PBEsol+DMFT at 600 K, paramagnetic run on LaCoMnO₆ (space group P312, No. 149), double counting: following, kelvin: 600 finished: PM-state E_gap (DMFT) = 0.5 eV, largest long-time local moment (z component, paramagnetic DMFT) = 2.8 Bohr magnetons, largest single-axis instantaneous local moment from dynamical mean-field theory = 3.07 Bohr magnetons
r2SCAN+U run on KCoO₂ (space group I4̄2d, No. 122) finished: maximum atomic magnetic moment μ_max = 2.74 Bohr magnetons, saturation magnetisation μ_0M_s = 0.00 T, energy of the lowest non-ferromagnetic order relative to the ferromagnetic state = -305 meV per magnetic atom